First-principles data

According to revTPSS, CsCaHClF (space group Pmmm) has a volume of 24.3 Å³/atom.
At the GGA-PBEsol level, Ag4CuAuN2Te8 (space group P-4) (remark: doubtful: the cell and its end members may not have kept one structure) shows an Ag2CuNTe4–Ag2AuNTe4 mixing energy (P-421m endmembers as reference) of 0.121 meV per atom.
At the r2SCAN meta-GGA level, a (111)-oriented surface of K2VBr6 (space group Fm-3m) (5.9 Å film) (remark: doubtful: the run may have ended in a false, metastable or unconverged electronic or spin state) shows a vacuum work function of 6.05 eV.
According to GGA-PBEsol, the neutral V_{Ga} defect (site 1 of 2) in NaAgGa2S4 (space group I-4) (32-atom cell) has a total spin magnetic moment of the cell of 3 μB and a largest single-site spin moment (m_max) of 0.282 μB.
According to GGA-PBEsol, the (010) surface of BaSi (space group Pnma) (6.1 Å film) has a DOS near E_F (about ±0.2 eV) of 1.026 states/eV per atom.
At the vdW-DF2 level, majindeite (Mg2Mo3O8) (remark: doubtful: a label or description may not fit the structure that was computed) shows a DOS near E_F (about ±0.4 eV) of 0.069 states/eV per atom.
According to GGA-PBEsol, the Cu_{Pd} defect in BaPdAg2Ga4 (space group R-3m) (1 in 4) has a DOS near E_F (about ±0.4 eV) of 0.403 states/eV per atom.
According to HSE06 hybrid DFT, the Mn_{Sb} defect in Ba2MgSbO6 (space group Fm-3m) (1 in 4) has a degree of spin polarisation around E_F of -92.97 %, a total spin magnetic moment of the cell of 2 μB and a largest single-site spin moment (m_max) of 2.777 μB.
At the HSE06 hybrid DFT level, a (010) surface slab of LiFePb2O6 (about 8 Å thick (on the ordered crystal's own axes), with Zr for the outermost Pb) (remark: doubtful: the run may have ended in a false, metastable or unconverged electronic or spin state) shows a total magnetic moment per atom of 0.30 μB per atom.
According to r²SCAN+rVV10, MnBiO4 (space group I41/amd) has a total magnetic moment per atom of 0.33 μB per atom.
At the PBE0 level, LaFBrI (space group R3m) shows a calculated largest energy gap near the Fermi level of 4.802 eV and a calculated energy gap between occupied and unoccupied states of 4.802 eV.
According to rev-vdW-DF2, the Pb_{In} defect in AgInHfS4 (space group Imma) (1 in 4) has an energy of substitution of 1.02 eV.
According to r2SCAN meta-GGA, Cd3S2Te (space group P3m1) has an a-axis length of 4.311 Å and a lattice constant c of 10.60 Å.
According to GGA-PBEsol, Ti4In3 (space group P63/m) has an incompressibility of 106 GPa.
At the BEEF-vdW level, a (10-10) surface slab of Sc3IrGa2Al3 (about 12 Å thick (on the ordered crystal's own axes), with Si for the outermost Ga) shows a vacuum work function of 3.59 eV.
According to r2SCAN meta-GGA, the (100) surface of Ti6CN2O3 (space group C2/m) (19.1 Å film) has a vacuum work function of 2.17 eV.